Calculated properties

HSE06//r2SCAN+rVV10 run on 4H-SiC(11-20) with 18.6 H per nm² adsorbed onto the initially bare surface, removal of one surface atom as SiH4(g), 1.07 nm² supercell (remark: not checked against measurements; a rebuilt layer, which a real surface needn't reach; an upper bound) finished: E_removal (easiest site found, any ligands from the surface) = 3.06 eV
HSE06 hybrid DFT run on alpha-Al2O3, defect pair of Al-site Zn and Al-site Zn, charge 0, spin 1, about Ci symmetry, nucleus: O with 4 Al at 1.87 to 2.01 Å, 2.59 Å from the atom with the most spin, mean of 2 alike (remark: HSE06, which gave the structure, may spread the hole too far) finished: local p-channel spin population (PAW-sphere projection) = 0.064 electrons
HSE06 hybrid DFT run on As vacancy near the pseudomorphic Al0.25Ga0.75As/GaAs(001) interface, distance into Al0.25Ga0.75As from interface 1: 5.0 Å, first coordination shell of 1 Al and 3 Ga (remark: one site in one model) finished: total spin magnetic moment (q = +2) = 1 μB, minimum Al-Ga distance across the vacancy (q = +2) = 4.31 angstrom, largest Hirshfeld atomic magnetic moment, on Al, in charge state +2 = 0.23 μB
PBEsol on r2SCAN geometries run on TaSi2 in P6222, Ta-site Bi (remark: not checked against measurements) finished: defect formation energy of dissolved Bi, chemical potentials fixed by bulk Bi and bulk Ta = 6.44 eV
HSE06 on r2SCAN geometries run on a-InGaZnO (In:Ga:Zn = 3:1:2), O atom (bonded to 1 In and 2 Ga; 3.53 Å from the defect) at interstitial H (charge -1; as a hydroxyl; nearest metals Ga at 2.3 Å, Zn at 2.6 Å, In at 2.7 Å, Ga at 2.8 Å and In at 2.8 Å) (remark: such values missed their lab check; a learned potential made the glass; it may ionize in a larger cell; metals trap two of the electrons, and in HSE06 such forms are almost never as stable as charge +1) finished: nuclear quadrupole coupling constant C_Q of ¹⁷O = 5.34 MHz
optB88-vdW on rev-vdW-DF2 geometries run on bare rutile TiO2(110), ordered monolayer of the phosphonic acid C18H39O3P (R-PO(OH)2 → RPO3H* + H*, R = octadecyl, H* on a surface anion), surface density 3.49 molecules per nm², 2 in each cell (remark: this kind of calculation missed its lab check; sensitive to the slab's thickness; such changes were mostly too negative; protons moved, so the layer isn't quite the equation's product) finished: work function shift ΔΦ on coating (vacuum-level step, excluding band bending) = -1.40 eV
B3LYP-D4/C-PCM run on first intermediate in the aqueous cleavage of the Si-O bond of SiF3-OZr(OH)3 (a cluster model of a silicate of Zr) by water (helped by H3PO4), 3 further explicit waters, etchant at 1 mol/L, associative path; at this point: adduct finished: interatomic distance r(Si-O) for the bond to the departing group = 1.642 angstrom
r2SCAN+rVV10 run on γ-InSe in space group R3m with Sn on 6.25% of its In sites, N(Sn) = 1.1×10²¹ cm⁻³, bulk layered crystal, periodic array of neutral dopants, site beside 3 Se and 1 In (in its layer's upper half, along z), at the undoped r2SCAN+rVV10 lattice, site symmetry 3m (remark: not checked against measurements; another form is close in energy, and other methods may prefer it) finished: average bond length around Sn = 2.765 angstrom, shortest bond length around Sn = 2.691 angstrom, maximum nearest-neighbour distance of Sn = 2.988 angstrom, Sn off-centering distance = 0.18 angstrom, mean nearest-neighbour distance at the substitution site in the pristine host = 2.680 angstrom, mean lattice strain Δa/a on cell relaxation = 0.253 %
HSE06 hybrid DFT run on HfZrO4 in Pc, Al on Hf's site next to F on O's site, polar orthorhombic phase, Hf and Zr in alternate (001) planes, charge +1, spin 1/2, on the O site with 2 Hf and 1 Zr at a mean 2.11 Å, about C1 symmetry, nucleus: Al with 5 O at 1.84 to 1.96 Å, part of the defect, 1.96 Å from the atom with the most spin (remark: a lower, rearranged state exists; the sign means little, as η is near 1) finished: ²⁷Al nuclear quadrupole coupling constant (NQCC) = 3.93 MHz, quadrupolar asymmetry parameter η_Q = 0.99
DFT-LDA run on polar orthorhombic ZrO2 (space group Pca2_1) with 6.25% of the cations replaced by Ca and 12.5% by Nb, stress-free, one Zr26Nb4Ca2O64 SQS, homogeneous ferroelectric reversal, oxygen shifting across the cation planes via the Pbcm phase (remark: the same calculation in r2SCAN+rVV10 missed its lab check; real films switch at far lower fields) finished: forward intrinsic coercive field (maximum-slope estimate from the switching path) = 15.0 MV/cm, backward intrinsic coercive field (maximum-slope estimate from the switching path) = 17.1 MV/cm
HSE06 on r2SCAN geometries run on amorphous ternary oxide containing gallium and zinc in a mole ratio of 1 to 1, Ga atom (bonded to 4 O; 2.36 Å from the defect) at interstitial H (charge -1; as a hydroxyl; nearest metals Ga at 2.4 Å, Zn at 2.5 Å, Zn at 2.5 Å, Ga at 2.8 Å and Ga at 3.0 Å) (remark: such values missed their lab check; a learned potential made the glass; metals trap two of the electrons) finished: ⁷¹Ga C_Q = -20.5 MHz
PW6B95-D3(BJ)//ωB97X-D3(BJ) run on the product complex of the gas-phase protolysis NiCp2 + PH3 → Ni(PH2)Cp + CpH, triplet (remark: not checked against measurements) finished: enthalpy relative to the separated reactants at 298 K = 84.7 kJ/mol
r2SCAN meta-GGA run on amorphous In-Ga-Zn oxide (In:Ga:Zn = 5:1:6), O atom (bonded to 2 In and 1 Zn; to 3 In and 1 Zn without the defect; 2.87 Å from the defect) at an O vacancy holding two H (charge +2; as one H on metal and a hydroxyl; the missing O was bonded to 1 In and 2 Zn; nearest metals Zn at 1.9 Å, Zn at 2.0 Å, In at 2.2 Å, Zn at 2.7 Å and Zn at 3.1 Å) (remark: not checked against measurements; a learned potential made the glass; without the cell's charged background, about 0.2 eV higher per unit of positive charge; with the core hole its sign may differ) finished: O 1s binding energy shift without final-state effects, relative to the O average in the defect-free film = -0.06 eV, initial-state O 1s core-level binding energy shift relative to the same atom in the defect-free structure = -0.14 eV
PBEsol on r2SCAN geometries run on interstitial Mn in OSG (SiCOH) (a quarter of bridging linkages CH2), charge state q = 0, arithmetic mean over cells (remark: not checked against measurements; the glass is a bond-switching model; a lower path may be missing) finished: energy barrier to migrate 10 Å from the most stable site = 2.05 eV
HSE06 on r2SCAN geometries run on CdTe (F-43m) with Cl on 6.25% of the Te sites (9.0×10²⁰ cm⁻³), periodic array of neutral dopants, at the undoped r2SCAN+rVV10 lattice, no spin-orbit coupling (remark: not checked against measurements; the Fermi level is uncertain; the sampled k-points may miss some valleys) finished: E_F − E_C = 1.169 eV
G0W0@ωB97X-D3(BJ)//ωB97X-D3(BJ) run on gaseous HfCp2(NH2), name: amidobis(cyclopentadienyl)hafnium (remark: not checked against measurements) finished: BE of occupied level 13 (levels counted from the highest, degeneracies grouped) = 17.9 eV, BE of occupied level 14 (levels counted from the highest, degeneracies grouped) = 22.4 eV, BE of occupied level 15 (levels counted from the highest, degeneracies grouped) = 24.8 eV, BE of occupied level 16 (levels counted from the highest, degeneracies grouped) = 26.8 eV, BE of occupied level 17 (levels counted from the highest, degeneracies grouped) = 38.0 eV, BE of occupied level 18 (levels counted from the highest, degeneracies grouped) = 38.9 eV
r2SCAN+rVV10 run on nonpolar orthorhombic Pbcn Hf0.5Zr0.5O2 co-doped with 3.12% La on the cation sublattice and 1.56% H on the anion sublattice, no applied stress, one SQS realization with cell contents Zr16Hf15LaO63H (remark: not checked against measurements) finished: smallest of the three pseudocubic lattice parameters = 4.991 angstrom, pseudocubic lattice parameter b_pc, with a_pc ≤ b_pc ≤ c_pc = 5.201 angstrom, length of the longest pseudocubic cell edge = 5.660 angstrom
HISS + one-dimensional multiphonon theory with HSE06 coupling run on wurtzite GaN in P63mc, defect pair of Ga-site Fe and a N vacancy defect, total magnetic moment 5 μB for q = +1 and 4 μB for q = 0 (remark: other routes probably dominate; such values missed their lab check badly, and real capture can be far faster) finished: hole capture cross section by direct multiphonon emission at room temperature for the defect in charge state 0 = 8.3e-22 cm²
HISS run on β-Si3N4 in P63/m, defect pair of N-site O and a N vacancy defect, on N bonded to 3 Si at 1.73 Å on average and N bonded to 3 Si at 1.74 Å on average, magnetization 0 μB per cell at charge +2 and 1 μB per cell at charge +1, not the lowest-energy form at charge +1 (remark: one charge is never the lowest (negative U); the pair isn't bound at some charges; such values missed their lab check) finished: FWHM at 0 K of the luminescence from electron capture by a centre of charge +2 = 0.57 eV, emission FWHM at 0 K for hole capture in charge state +1 = 0.57 eV
rev-vdW-DF2 run on atomic I adsorbed on Si-terminated NbSi2(10-12) precovered with 11.7 O per nm², 1.53 nm² cell (remark: the surface itself rearranges; the layer rearranges into a higher form than its reference, and a lower one may exist; the layer has a lower arrangement that the search missed; may include a further rebuilding of the surface) finished: net Bader charge of the adsorbate = -0.30 e, ΔΦ (after minus before adsorption) = -0.10 eV, highest harmonic wavenumber of the adsorbate = 113 cm-1
DD-r2SCAN run on monoclinic Ga2O3, defect pair of Ga-site Ca and a Ga vacancy defect, on a 4-coordinated Ga (⟨Ga–O⟩ = 1.84 Å) and a 6-coordinated Ga (⟨Ga–O⟩ = 2.00 Å), M = 2 μB (q = +2) and 1 μB (q = +1), metastable structure at q = +2, +1 (remark: one charge is never the lowest (negative U); the same atoms are lower as another defect; may be a broken-symmetry spin state; the carrier's state changes on the way, so the curve is extrapolated; from an extrapolated curve; such barriers missed their lab check, and real ones can be far lower) finished: ΔE_b for electron capture, q = +2 (classical, from potential energy curves along the configuration coordinate) = 1.77 eV, electron capture barrier from Marcus theory (initial charge state +2) = 2.28 eV
r2SCAN meta-GGA run on Ca:HfO2, tetragonal P42/nmc, 3.12% cation-site substitution with 1.56% compensating and 3.12% additional uncompensated O-site vacancies, no applied stress, one SQS realization with cell contents Hf31CaO61 (remark: not checked against measurements; the tetragonal cell is distorted, and is tetragonal only on average) finished: mean electronic dielectric constant = 4.98
DD-r2SCAN run on zinc-blende ZnTe, Zn vacancy defect, total magnetic moment 0 μB for q = 0 and 1 μB for q = -1 (remark: the spin is unsure; one vibration describes it poorly; such values missed their lab check) finished: effective vibrational energy ħΩ of the charge 0 state along the 0/-1 configuration coordinate = 15 meV, Huang–Rhys factor S for relaxation in charge state -1 from the geometry of charge state 0 = 96, effective vibrational energy ħΩ of the charge -1 state along the 0/-1 configuration coordinate = 16 meV, FWHM at 0 K of the luminescence from electron capture by a centre of charge 0 = 0.24 eV
r2SCAN ΔSCF on r2SCAN+rVV10 geometries run on clean (110) surface of molybdenum, C atom (bonded to H, 2 C and Pt, and to Mo of the surface) of intact adsorbed Pt(MeCp)Me3, adsorption density 0.89 nm⁻² (remark: its lab check passed, but had no case like this; partly dissociated, with a bond stretched by over 18%) finished: C 1s BE (vs. E_F, one-point calibration to experiment) = 284.31 eV